Computed values

[HSE06+D3(BJ)] interstitial H near the interface of amorphous SiO2 on monolayer MoS2, 0.4 Å into the monolayer MoS2 from interface 2, bonded to 1 O at charge +1, bonded to 1 S at charge -1 (remark: one site in one model; this method missed its lab check): CTL (+1/-1) referenced to the VBM of single-layer MoS2 = 1.98 eV, (+1/-1) thermodynamic charge transition level referenced to the conduction-band minimum of monolayer MoS2, positive downward = 0.14 eV, trap energy ET − EV for the +1/-1 transition, with respect to the a-SiO2 valence band = 4.75 eV, trap level (+1/-1) below EC of a-SiO2 = 2.72 eV